Computed values

According to r2SCAN, SnAuV2 [I4/mmm, tetragonal] has a shear modulus of 57.3 GPa, a Young's modulus of 149 GPa, a Poisson ratio of 0.30, a density of 10.3 g/cm³, a hydrostatic bulk modulus of 126 GPa and a universal anisotropy index of 2.5.
At the r2SCAN+rVV10 level, InNa3Rb2Br6 [C2/m, monoclinic] shows a field gradient Vzz (Rb) of -3.17 ×10²¹ V/m², a field gradient's asymmetry (Rb) of 0.15, a quadrupole coupling size (Rb) of 10.2 MHz, a highest NQR line (Rb) of 5.14 MHz, a field gradient Vzz (In) of -1.77 ×10²¹ V/m² and a field gradient's asymmetry (In) of 0.03.
According to r2SCAN, Ti3PdS6 [P-31c, trigonal] has a nearest neighbours (Ti–S) of 2.40 Å and a nearest neighbours (Pd–S) of 2.51 Å.
According to r2SCAN+rVV10, In2SrLiCl5 [Cmc2_1, orthorhombic] has a field gradient Vzz (Li) of 0.069 ×10²¹ V/m², a field gradient's asymmetry (Li) of 0.10, a quadrupole coupling size (Li) of 0.067 MHz, a highest NQR line (Li) of 0.034 MHz, a field gradient Vzz (Sr) of 3.60 ×10²¹ V/m² and a field gradient's asymmetry (Sr) of 0.39.
At the r2SCAN+rVV10 level, Cs3DyY2S6 [C2/m] shows a volume of 28.6 Å³ per atom.
According to r2SCAN+rVV10, RbTlMgCl4 [P21/m] has an electrons per atom (filled shells, Rb 4p) of 6.0, a band centre from the valence band top (filled shells, Rb 4p) of -8.88 eV, an electrons per atom (filled shells, Tl 6s) of 1.9, a band centre from the valence band top (filled shells, Tl 6s) of -2.88 eV, an electrons per atom (filled shells, Tl 6p) of 0.8 and an electrons per atom (filled shells, Cl 3p) of 5.7.
At the r2SCAN level, InPt4Mg3 [I4/mmm, tetragonal] shows a permittivity at 633 nm (ε1) of -5.8 and a permittivity at 633 nm (ε2) of 15.
At the r2SCAN level, VAsP [C2/m, monoclinic] shows a resistivity times mean free path along worst axis of 114 ×10⁻¹⁶ Ω m².